First-principles data

the gas-phase ion-pair formation e⁻ + ZnMeCl → ZnMe⁺ + Cl⁻ + e⁻ / B2GP-PLYP-D3(BJ)//ωB97X-D3(BJ) (remark: not checked against measurements) / thermodynamic threshold energy at 0 K: 8.34 eV
single As-for-Ru substitution in the terminating Al/Ru plane of RuAl(110) / r²SCAN+rVV10 on rescaled rev-vdW-DF2 geometries (remark: the same calculation in rev-vdW-DF2 missed its lab check on pure metals; the slab may have a lower magnetic state) / substitution energy of As for Ru (As referenced to gas-phase AsH3 minus 3/2 H2, Ru to solid Ru): -1.59 eV / solute segregation energy (zero at the corresponding site 4.2 Å deep, negative where this site is more stable): -2.25 eV
gas-phase dissociative ionization e⁻ + NHtBu → NtBu + H⁺ + 2 e⁻, parent molecule: tert-butylaminyl radical / PBE0-D3(BJ)//ωB97X-D3(BJ) (remark: not checked against measurements) / thermodynamic threshold energy at 0 K: 17.20 eV
layered hexagonal (held flat) GaN with Sc on 16.7% of the cation sites, clamped to the wurtzite phase's (0001) plane at -1% biaxial strain, one quasi-random Ga40Sc8N48 cell / HSE06 on r²SCAN+rVV10 geometries (remark: this method missed its lab check) / calculated band gap (counting any defect levels): 3.39 eV
the second intermediate in the aqueous cleavage of the Si-O bond of SiF3-OSiH3 (a cluster model of SiO2) by HF with H3PO4, 3 further explicit waters, etchant at 1 mol/L, its parts already together, associative path; at this point: adduct / B3LYP-D4/C-PCM / Si–O_LG distance (LG: leaving group): 1.753 Å
a Ga vacancy near the interface of Al2O3 on GaN(0001), 6.1 Å into the GaN from interface 1, the Ga face, (0001), of GaN against Al2O3, at a site bonded to 4 N / r2SCAN (remark: one site in one model; a broken-symmetry spin state; the same calculation in HSE06 missed its lab check) / effective Hubbard correlation energy U of the defect at charge 0: 0.91 eV
clean tungsten (110) surface, bis(diethylamino)silane adsorbed on a full inhibitor layer of (dimethylamino)trimethylsilane (bound by SiMe3(NMe2) → SiC5H14N* + ½ H2; 2.0 per nm²), less one molecule per cell,, 1.48 nm² cell / r²SCAN+rVV10 (remark: not checked against measurements) / adsorption energy of the intact molecule, negative when bound: -3.65 eV
α-SiO2(0001) (quartz) with 9.7 geminal Si–OH groups per nm², Cl atom (bonded to Al; one of 3 alike) of intact adsorbed AlCl3, coverage 0.70 per nm² / r²SCAN ΔSCF on r²SCAN+rVV10 geometries (remark: not checked against measurements) / ΔBE(Cl 2p3/2) vs. Cl bonded to Al in AlCl3(g): -1.67 eV / initial-state contribution to the Cl 2p3/2 core-level shift relative to Cl bonded to Al in gas-phase AlCl3: -0.85 eV / screening term in ΔE_B(Cl 2p3/2) relative to Al-bound Cl in AlCl3(g): -0.82 eV
the reaction Ti(NH2)Cl* → Ti(HCl)(NH)* on N/Ti-terminated TiN(100) / harmonic transition-state theory on RPBE//rev-vdW-DF2 / log10 of the rate constant of the forward reaction in s⁻¹ at 200 °C: -15.1 / log10 of the rate constant of the forward reaction in s⁻¹ at 300 °C: -9.8 / log10 of the rate constant of the forward reaction in s⁻¹ at 400 °C: -6.2 / log10(k_rev/s⁻¹) at 300 °C: 12.5
amorphous mixed oxide of indium, gallium and zinc in the atomic proportions 1:3:6, O atom (bonded to 1 Ga and 3 Zn; 3.52 Å from the defect) at an O vacancy holding one H (charge -1; as H on metal; the missing O was bonded to 1 In, 1 Ga and 2 Zn; nearest metals Ga at 1.9 Å, Zn at 2.0 Å, Zn at 2.3 Å, In at 2.9 Å and Zn at 3.5 Å) / HSE06 on r²SCAN geometries (remark: such values missed their lab check; a learned potential made the glass; it may ionize in a larger cell; metals trap two of the electrons, and in HSE06 such forms are almost never as stable as charge +1) / C_Q (e²qQ/h) of ¹⁷O: 3.36 MHz
Ga replacing B next to a vacant N site in a free-standing h-BN monolayer / HSE06 (remark: such sites, shapes and spins missed their lab check) / M_tot (spin only, q = -1): 0.0 μ_B / d(Ga–N) to the nearest neighbour at q = -1: 1.95 Å / Q_B(Ga) at q = -1: 0.72 e
gas-phase dissociation InEt2Cl → InEt2 + Cl / r²SCAN-D4//ωB97X-D3(BJ) (remark: not checked against measurements) / bond cleavage energy at 0 K: 4.31 eV
amorphous In-Ga oxide (In:Ga = 1:2), O atom (neighbours Ga at 1.87 Å (which has 4 O), Ga at 1.88 Å (3 O), Ga at 2.05 Å (5 O); 3.03 Å from the defect) at an O vacancy (charge +1; the missing O was bonded to 2 Ga; nearest metals Ga at 1.7 Å, Ga at 1.9 Å, Ga at 2.6 Å, In at 3.3 Å and In at 3.6 Å) / r2SCAN (remark: not checked against measurements; a learned potential made the glass; this form is never the stable one in HSE06) / ¹⁷O isotropic hfcc: -32.1 MHz / principal ¹⁷O HFCC (smallest in magnitude): -16.3 MHz / ¹⁷O hyperfine principal value (intermediate in magnitude): -16.8 MHz / ¹⁷O HFC tensor principal value of greatest magnitude: -63.1 MHz
monoclinic HfO2 [P21/c], Ni on Hf's site, charge 0, spin 1, about C1 symmetry, nucleus: Ni with 6 O at 1.86 to 2.18 Å, part of the defect and with the most spin / DD-PBE0 on HSE06 geometries (remark: the ground state is unsure) / net spin within the atom's Voronoi cell: 0.995 electrons
B2Ta [P6/mmm], Cu diffusion by exchange with a vacancy, on Ta's site, paired with a vacancy of Ta / RPBE on r²SCAN geometries (remark: the same calculation in r2SCAN missed its lab check) / diffusion activation energy at constant vacancy concentration: 4.94 eV
an isolated pair of neutral Mn and Lu atoms, lowest electronic state found, positive if the Lu end is positive / scalar-relativistic r²SCAN / μ at 0.3 Å separation: -0.63 D / μ at 0.35 Å separation: 1.83 D / μ at 0.4 Å separation: 1.35 D / μ at 0.45 Å separation: -2.00 D / μ at 0.5 Å separation: -3.08 D / μ at 0.6 Å separation: -3.70 D
underdense amorphous InGaZnO4 of density 5.24 g/cm³, O atom (neighbours Ga at 1.87 Å (which has 4 O), Zn at 1.88 Å (4 O), In at 2.07 Å (3 O); 3.45 Å from the defect) at an O vacancy holding one H (charge 0; as H on metal; the missing O was bonded to 2 Ga and 2 Zn; nearest metals Ga at 1.7 Å, Zn at 2.5 Å, Ga at 2.9 Å, In at 3.3 Å and Zn at 3.5 Å) / r2SCAN (remark: a learned potential made the glass; this form is never the stable one in HSE06) / N_s↑ − N_s↓ in the atom's PAW sphere: 0.005 electrons / n_p↑ − n_p↓ within the atomic PAW sphere: 0.047 electrons
the second transition state in the aqueous cleavage of the Ti-O bond of Ti(OH)3-OTi(OH)3 (a cluster model of TiO2) by HF2⁻, 3 further explicit waters, etchant at 1 mol/L, a path on which the metal first binds the new group; at this point: Ti-F forms / B3LYP-D4/C-PCM / Ti–O_LG distance (LG: leaving group): 1.869 Å / imaginary frequency magnitude: 107 cm⁻¹ / internuclear distance of the nascent Ti–F bond: 2.783 Å / angle between the incoming and leaving groups at the reaction center: 78 degrees
Si(100)-(2×1), with one F on each dimer atom, etch step (*Si)2(*SiF)SiF + F2(g) → (*Si)(*SiF)SiF2 + *SiF (F2 breaking the Si-Si back bond; biaxially strained by +2%), 1.23 nm² cell / rev-vdW-DF2//r²SCAN+rVV10 (remark: not checked against measurements) / E(product) − E(separated reactants): -6.90 eV
the gas-phase reaction Sc(NEtMe)3 + NH3 → Sc(NH2)(NEtMe)2 + HNEtMe / transition-state theory on r²SCAN-D4//PBE0-D3(BJ) (remark: not checked against measurements; the saddle lies below the separated products; the reactants first form a complex; the barrier from the reactants' complex may be much higher; at the collision or kT/h limit) / lg(k′/s⁻¹) at 400 °C and 100 Pa coreactant partial pressure, pseudo-first-order: 6.9
gas-phase dissociation EtOH → C2H5 + OH, parent molecule: ethanol / r²SCAN-D4//ωB97X-D3(BJ) (remark: not checked against measurements) / bond cleavage energy at 0 K: 3.67 eV
RuF adsorbed on Ru(0001) precovered with 15.7 Si per nm², 1.02 nm² cell / rev-vdW-DF2 (remark: the layer is metastable) / net adsorbate charge (Bader partitioning of the electron density): -1.09 e / change in surface work function after adsorption: 0.45 eV / highest harmonic wavenumber of the adsorbate: 603 cm⁻¹
antipolar orthorhombic (Pbca) HfO2 doped with 3.12 cat.% Sr, charge-compensated by oxygen vacancies on 1.56% of the O sites, clamped to the polar phase's (111) plane at +2% biaxial strain, in its own lowest orientation, one quasi-random Hf31SrO63 cell / r2SCAN (remark: not checked against measurements) / shortest axis of the pseudocubic unit cell: 5.075 Å / intermediate pseudocubic lattice constant: 5.123 Å / pseudocubic long-axis length: 5.293 Å
AlN [P6_3mc], ordered alloy with yttrium at a site fraction x = 1/4 on the aluminum sublattice, wurtzite structure, neutral Al3YN4 cell of symmetry P3m1, Y fills whole (0001) planes, in tension along [0001], other stresses relaxed / r2SCAN / lateral strain in the [2-1-10] direction at 1% elongation: -0.3 % / lateral strain in the [2-1-10] direction at 2.5% elongation: -0.6 % / lateral strain in the [2-1-10] direction at 5% elongation: -1.1 % / lateral strain in the [2-1-10] direction at 7.5% elongation: -1.4 % / lateral strain in the [2-1-10] direction at 10% elongation: -1.7 % / lateral strain in the [2-1-10] direction at 12.5% elongation: -1.9 %
loss of Br⁻ from MoBr(CO) on gas-phase electron attachment to leave neutral Mo(CO) / CCSD(T)//ωB97X-D3(BJ) (remark: not checked against measurements) / thermodynamic threshold energy at 0 K: 0.97 eV
GaN(0001), with three F for every four top Ga atoms, reaction Ga* + F* + Hhfac(g) → Ga(hfac)* + HF(g) at a top Ga atom (originally bonded to 3 N and 3 F), 1.40 nm² cell / RPBE//r²SCAN+rVV10 (remark: not checked against measurements; the polar slab has an unscreened field) / reaction energy of the ligand's uptake: 0.07 eV
asymmetric 48.2° grain boundary (5 -7 1)/(-1 -1 1) (Σ15) in L12 Ni3Si / LAK + Landauer transport (remark: the same calculation in r2SCAN missed its lab check on pure metals' clean boundaries; a form of nearly equal energy has another resistance) / ASR (area-specific resistance): 8.86 fΩ m² / average electron reflection coefficient, incident from the (5 -7 1) grain: 75.5 % / average electron reflection coefficient, incident from the (-1 -1 1) grain: 75.7 % / area-normalized Landauer conductance: 0.08530 ×10¹⁵ S/m²
decomposition of adsorbed Ta(NH)Cl4 to adsorbed Ta(NH)Cl3 and adsorbed Cl on the nitrogen-terminated (10-11) face of ε-TaN / r²SCAN+rVV10//rev-vdW-DF2 (remark: this method puts whole depositions too far uphill; a bond is so stretched that an adsorbate may be little more than its pieces) / Δ_rE for separately adsorbed species: -1.37 eV
gaseous Mo(CO)2(CNMe), name: dicarbonyl(methyl isocyanide)molybdenum / B2GP-PLYP-D3(BJ)//ωB97X-D3(BJ) (remark: not checked against measurements) / EA_vert: 0.78 eV / adiabatic electron affinity: 1.06 eV / anion vertical detachment energy: 1.13 eV
Sc at the fcc Cu Σ9 (221)[1-10] symmetric tilt GB, substituting on the most compressed Cu site, one solute atom per 0.77 nm² / r2SCAN (remark: this method missed its lab check) / energy change on moving the solute from a substitutional site in bulk Cu to the segregation site: 0.07 eV
a-HfO2 and a-SiO2 between two TiN(001) electrodes (+1.7 O/nm²), Hf atom (bonded to 5 O at 2.02 to 2.19 Å, 1 F at 2.14 Å and 1 N at 2.19 Å; bonded to the added F; 2.2 Å into the amorphous HfO2 from the electrode's outer plane) at interstitial F (1.8 Å into the amorphous HfO2 from the electrode's outer plane) in a stack / LAK ΔSCF on r²SCAN geometries (remark: atoms' shifts narrowly missed their lab check; one small model of the interface; includes a wider rearrangement of the stack; a final state screened by an electron from the metal, up to 1 eV under the poorly screened one; the oxide's binding energies are probably too high) / Hf 4f binding energy relative to gas-phase HfF4 (solid referenced to the Fermi level, gas to the vacuum level): -8.49 eV
amorphous mixed oxide of indium, gallium and zinc in the atomic proportions 1:4:1, O atom (bonded to 3 Ga; 3.53 Å from the defect) at interstitial H (charge +1; as a hydroxyl; nearest metals Ga at 2.4 Å, Ga at 2.6 Å, In at 2.6 Å, Ga at 2.8 Å and Ga at 2.9 Å) / r2SCAN (remark: such values missed their lab check; a learned potential made the glass; includes a lasting rearrangement of the glass) / C_Q (e²qQ/h) of ¹⁷O: 6.58 MHz / EFG asymmetry parameter η: 0.29